{"compound": "Mg2Y3Li", "space_group": "P4/mmm", "method": "GGA-PBEsol", "elastic modulus C33 [GPa]": 54.52, "elastic modulus C44 [GPa]": 33.24, "Poisson's ratio (Hill)": 0.254, "speed of sound (longitudinal, polycrystalline) [km/s]": 4.509, "isotropic aggregate V_S [km/s]": 2.588, "Debye temperature derived from elastic moduli [K]": 288.8}
{"compound": "NaIrTe2", "space_group": "P63/mmc", "system": "(0001) in-plane biaxial strain of +1.5%", "method": "HSE", "calculated minimum direct band gap [eV]": 1.125, "strain energy per atom [meV/atom]": 5.026, "mean biaxial stress (tension positive) [GPa]": 2.040}
{"compound": "Ag2BiGaS4", "space_group": "I-4", "method": "r²SCAN", "ΔH_f [eV atom⁻¹]": -0.42}
{"compound": "Lu5TlWO12", "space_group": "P1", "method": "PET-OMAD-S (machine-learned potential)", "modulus of rigidity (Hill average) [GPa]": 49.39, "Hill Young's modulus E_H [GPa]": 129.4, "Poisson's ratio (Hill)": 0.311, "speed of sound (longitudinal, polycrystalline) [km/s]": 4.285, "isotropic aggregate V_S [km/s]": 2.246, "Debye temperature derived from elastic moduli [K]": 318.2}
{"compound": "Sr4BaS5", "space_group": "I4/mmm", "method": "PET-OMAD-S (machine-learned potential)", "ΔH_f [eV atom⁻¹]": -2.17}
{"compound": "Y2CuPd", "space_group": "Fm-3m", "method": "vdW-DF3-opt2", "volume per atom [Å³/atom]": 20.7}
{"compound": "2H-tungsten ditelluride", "space_group": "P63/mmc", "system": "+1.6% uniaxial deformation along [0001]", "method": "DFT-LDA", "strain energy per atom [meV/atom]": 0.869, "uniaxial stress (tension positive) [GPa]": 0.688}
{"compound": "TaNbW2BC", "space_group": "P1", "method": "vdW-DF-cx", "DOS near E_F (about ±0.4 eV) [states/eV per atom]": 0.384}